Calculated properties

SCAN gives a neutral C vacancy (V_{C}) in Ge3C (P3m1, #156) (36-atom supercell, Ge-rich conditions) (remark: doubtful: it includes the strain energy of another functional's geometry) a defect formation enthalpy ΔHf of -0.7 eV. PBE+D3(BJ) predicts that Sb substituting for Te (site 2 of 2) in Ga2TeSe (P3m1) (1 in 8) has a cell parameter a of 3.941 Å, a cell parameter along the c axis of 16.01 Å, a mean distance between the dopant and its 3 nearest neighbours of 2.623 Å and a per-atom volume change ΔV/V0 of -1.146 %. PET-OMAD-S (machine-learned potential) predicts that Sn2Si3CGe4 (Imm2) has a bulk modulus B of 77 GPa. DFT-r2SCAN gives the (0001) face of 4H-germanium (13.4 Å layer with hydrogen surface passivation) an IP of 4.4 eV. DFT-PBE predicts that the (10-10) face of WV2C3 (P-62c, #190) (8.5 Å thick film) (remark: doubtful: it includes the strain energy of another functional's geometry) has a surface energy per unit area of 2.9 J/m^2. DFT-HSE06 gives a nanosheet of InS (indium monosulfide) (P63/mmc, #194) (3-layer) a theoretical band-gap energy of 2.1 eV. Experimentally, bulk InS (orthorhombic, Pnnm) has a band gap of 1.9 eV. DFT-PBE predicts that a Cl substitutional on C (Cl_{C}) (site 1 of 2) in TiNb2C3 (C2/m, #12) (substituted fraction x = 1/15) has a cell parameter a of 5.502 Å, a lattice parameter b of 9.521 Å, a cell parameter along the c axis of 3.173 Å, a mean distance between the dopant and its 6 nearest neighbours of 2.490 Å and a per-atom volume change ΔV/V0 of 3.592 %. DFT-PBEsol predicts that the (11-20) face of WZrC2 (P-6m2, #187) (7.6 Å thick film) has a mean NN distance of 2.109 Å, a distance between the top and bottom atomic planes of the slab of 6.364 Å and a shortest interatomic contact of 1.980 Å. DFT-PBE gives an Ag substitutional on Mg (Ag_{Mg}) (site 2 of 3) in Mg3PAs (Pm, #6) (substituted fraction x = 1/18) (remark: doubtful: it includes the strain energy of another functional's geometry) an energy of substitution of 1.6 eV. DFT (LDA) gives a Bi substitutional on S (Bi_{S}) (site 2 of 4) in MoSTe (P3m1, #156) (dopant: Bi, 25%) a density of states within about 0.4 eV of the Fermi energy of 0.289 states/eV per atom. PBEsol+D3(BJ) gives the (110) face of SrCO3 (strontium carbonate) (Pnma, #62) (8.4 Å thick film) a theoretical band-gap energy of 3.6 eV. DFT-PBE gives a Pt substitutional on Ni (Pt_{Ni}) in Ni2LaGe2 (I4/mmm, #139) (substituted fraction x = 1/10) a density of states within about 0.4 eV of the Fermi energy of 0.696 states/eV per atom. DFT-r2SCAN predicts that the (100) face of W2TaSi6 (C2/m, #12) (11.9 Å thick film) has a density of states within about 0.2 eV of the Fermi energy of 0.451 states/eV per atom. DFT-PBE predicts that Ti3Hf2CN4 (R3m, #160) has a cell parameter a of 3.117 Å and a cell parameter along the c axis of 37.83 Å. MACE-MPA-0 (machine-learned potential) gives ordered PdTe1.75Se0.25 (R3, #146) a volume of 24 Å^3/atom. DFT-PBEsol predicts that Al2O3 (aluminum oxide) (R3m, #160) has a cell parameter a of 3.020 Å, a cell parameter along the c axis of 17.34 Å, a crystallographic density Dx of 3.708 g/cm³, a mean NN distance of 1.870 Å and a shortest interatomic contact of 1.744 Å. As measured, Al2O3 (trigonal, R-3c) has a density of 3.9 g/cm³.